Simulation summary

Σ11 (113)[1-10] symmetric tilt grain boundary in fcc Cu, loaded normal to the GB at 0 K, lateral dimensions fixed, 22-site bicrystal, minimum width 2.5 Å, GB spacing 12 Å, 450 eV cutoff, strain relative to the clean bicrystal length, tension positive
functional: r²SCAN
stress along the loading direction at 0% strain: -0.5 GPa
stress along the loading direction at 3% strain: 5.5 GPa
stress along the loading direction at 6% strain: 10.3 GPa
stress along the loading direction at 9% strain: 14.4 GPa
stress along the loading direction at 12% strain: 17.8 GPa
stress along the loading direction at 15% strain: 19.9 GPa